Calculated properties

Within harmonic transition-state theory on optB88-vdW//rev-vdW-DF2, the reaction CuI* → Cu* + I* on Al/Cu-terminated θ-CuAl2(101) (remark: the same calculation in rev-vdW-DF2 missed its lab check on barriers) is found to have a log10 of the forward rate constant in s⁻¹ (200 °C) of 11.9, a log10 of the forward rate constant in s⁻¹ (300 °C) of 11.9, a log10 of the forward rate constant in s⁻¹ (400 °C) of 12.0, a log10 of the backward rate constant in s⁻¹ (300 °C, per site at unit coverages) of 11.1 and a log10 of the reaction probability per collision from the gas (300 °C) of 0.0. Substitutional Tc on the Sn site in tetragonal rutile tin(IV) oxide (charge +1, spin 1, about C2h symmetry, nucleus: Sn with 6 O at 2.05 to 2.13 Å, 3.2 Å from the atom with the most spin, mean of 2 alike) was studied in HSE06 hybrid DFT (remark: the isotropic part lacks core polarization), where its principal ¹¹⁹Sn hyperfine value (smallest in size) equals -294 MHz, its principal ¹¹⁹Sn hyperfine value (middle in size) equals -294 MHz and its principal ¹¹⁹Sn hyperfine value (largest in size) equals -318 MHz. Within rev-vdW-DF2//r2SCAN+rVV10, the reaction Ca(Me2amd)* + F* + H(Me2amd)(g) → Ca(Me2amd)2* + HF(g) (Me2amd = N,N'-dimethylacetamidinate) at a top Ca atom (originally bonded to 7 F) on (111) CaF2 surface (A = 1.52 nm² per surface cell) (remark: not checked against measurements; a state may be metastable) is found to have a reaction energy of the ligand's uptake of 1.22 eV. Within DFT (PBEsol), the band of the bend of CH bonded to two C and Pt (the 3rd highest in wavenumber of 4 such; one mode per cell) at the reacting site after the step Pt(MeCp)Me3 → C9H15Pt* + H* (Pt(MeCp)Me3 dissociates at a C-H bond of the ring's methyl) on clean (111) surface of iridium (A_cell = 1.0 nm²) (remark: such values missed their lab check in r2SCAN+rVV10; the product may have lower forms) is found to have a harmonic wavenumber of 844 cm-1.